First-principles data

* amorphous InGaZnO4 of low density (5.24 g/cm³), H atom (neighbours Zn at 1.79 Å (which has 3 O), In at 1.86 Å (5 O); nearest O at 2.60 and 2.64 Å) at interstitial H (charge -1; as H on metal; nearest metals Zn at 1.8 Å, In at 1.9 Å, In at 2.8 Å, Ga at 2.8 Å and In at 3.1 Å): HSE06 on r²SCAN geometries (remark: such values missed their lab check, which had only other elements; a learned potential made the glass; usually not the lowest form at this charge) ²H C_Q 0.055 MHz, electric-field-gradient (EFG) asymmetry η 0.20